Within hybrid DFT (HSE06), the (001) facet of SnTe<sub>3</sub> (P4/nmm) (12.9 Å thick layer) is found to have a work function Φ of 5.10 eV.
Within hybrid DFT (HSE06), the (110) facet of PtNiAl<sub>2</sub> (Fm-3m) (4.2 Å thick layer) is found to have a work function Φ of 4.88 eV.
The (010) facet of Rh<sub>5</sub>Sn (Cmmm) (17.4 Å thick layer) was studied in DFT (r2SCAN), where its work function Φ equals 4.85 eV.
The (100) facet of ZrCuSi<sub>2</sub> (P4/nmm) (5.5 Å thick layer) was studied in rev-vdW-DF2, where its work function Φ equals 4.45 eV.
The (11-20) facet of Hf<sub>4</sub>SbAsP<sub>2</sub> (P-6m2) (9.3 Å thick layer) was studied in v2-sregTM, where its work function Φ equals 4.09 eV.
The (100) facet of LaTiGe (P4/nmm) (8.2 Å thick layer) was studied in hybrid DFT (HSE06) (remark: doubtful), where its work function Φ equals 2.89 eV.
Within DFT-PBEsol, the (100) surface of Sr3Al2SnGe (Imm2) (8.7 Å film) is found to have a work function Φ of 3.35 eV.
Within DFT-PBEsol, the (010) facet of TiRu<sub>6</sub>Si<sub>5</sub> (Cmmm) (18.7 Å thick layer) is found to have a work function Φ of 5.01 eV.
The (110) facet of Pd<sub>8</sub>Al<sub>2</sub>Sb (C2/m) (11.6 Å thick layer) was studied in hybrid DFT (HSE06), where its work function Φ equals 4.47 eV.
Within DFT (r2SCAN), the (001) facet of Ca<sub>4</sub>IrZn (C2/c) (11.0 Å thick layer) is found to have a work function Φ of 2.88 eV.
Within r2SCAN+D3(BJ)-ATM, the (100) surface of Sr2Pt2Pd2P3 (I-4m2) (4.2 Å film) is found to have a work function Φ of 3.85 eV.
Within DFT-PBEsol, the (100) facet of YGe<sub>3</sub> (Cmcm) (10.0 Å thick layer) is found to have a work function Φ of 4.19 eV.
Within DFT-PBEsol, the (11-20) facet of IrRh<sub>2</sub>CoAl<sub>4</sub> (R-3m) (10.4 Å thick layer) is found to have a work function Φ of 5.05 eV.
Within r2SCAN+SOC, the (010) facet of Mg<sub>2</sub>La<sub>3</sub>Pt<sub>2</sub>AuIn (Amm2) (13.2 Å thick layer) is found to have a work function Φ of 2.69 eV.
Within DFT-PBEsol, the (001) facet of Mn<sub>5</sub>Co<sub>6</sub>Si (Immm) (17.8 Å thick layer) is found to have a work function Φ of 4.89 eV.
Within DFT-PBEsol, the (110) surface of Rb3As2 (C2/c) (6.3 Å film) is found to have a work function Φ of 1.78 eV.
The (11-20) facet of NiAgCu<sub>2</sub>In<sub>2</sub> (P3m1) (6.6 Å thick layer) was studied in DFT-PBEsol (remark: doubtful: the cell's symmetry or starting geometry may have kept it from a lower structure), where its work function Φ equals 4.40 eV.
The (100) facet of MnCoZn<sub>2</sub> (I4/mmm) (3.6 Å thick layer) was studied in DFT (LDA), where its work function Φ equals 3.81 eV.
The (001) facet of Ni<sub>3</sub>Al (Pmmn) (12.8 Å thick layer) was studied in DFT (LDA), where its work function Φ equals 4.93 eV.
The (10-10) facet of Cu<sub>2</sub>SnBi (P-3m1) (3.7 Å thick layer) was studied in DFT-PBEsol, where its work function Φ equals 4.33 eV.
Within MS0, the (100) facet of Ag<sub>5</sub>Al<sub>6</sub> (C2/m) (9.3 Å thick layer) is found to have a work function Φ of 4.14 eV.
Within DFT (LDA), the (11-20) facet of TiCoSi<sub>4</sub> (R-3m) (3.6 Å thick layer) is found to have a work function Φ of 4.72 eV.
Within MS-B86bl, the (110) facet of ScAu<sub>2</sub>Al (Fm-3m) (11.5 Å thick layer) is found to have a work function Φ of 3.89 eV.
Within hybrid DFT (HSE06), the (100) facet of CaFe<sub>2</sub>SiP (I4mm) (7.7 Å thick layer) (remark: doubtful) is found to have a work function Φ of 3.80 eV.
The (010) facet of WMo<sub>2</sub>Ge<sub>6</sub> (Immm) (4.1 Å thick layer) was studied in HSEsol, where its work function Φ equals 4.61 eV.
The (110) facet of WPt<sub>3</sub>Cu<sub>2</sub> (P4/mmm) (7.8 Å thick layer) was studied in DFT (r2SCAN), where its work function Φ equals 5.03 eV.
Within DFT-PBEsol, a (001) film of NiCu<sub>3</sub> (~13 Å slab cut parallel to {10-10} of the hexagonal parent structure, with Fe occupying the outermost Cu sites) is found to have a work function Φ of 4.47 eV.
Within hybrid DFT (HSE06), the (110) facet of Ti<sub>5</sub>Pd (P4/mmm) (6.1 Å thick layer) is found to have a work function Φ of 3.96 eV.
The (110) facet of TaO (Pm-3m) (15.8 Å thick layer) was studied in DFT-PBEsol, where its work function Φ equals 3.53 eV.
The (100) surface of TiV5 (Cmmm) (4.3 Å film) was studied in DFT (LDA), where its work function Φ equals 3.99 eV.
The (11-20) surface of HfTiN2 (R-3m) (7.7 Å film) was studied in DFT-PBEsol, where its work function Φ equals 3.19 eV.
The (100) facet of Ag<sub>8</sub>Cu (P-1) (9.4 Å thick layer) was studied in r2SCAN+SOC, where its work function Φ equals 4.14 eV.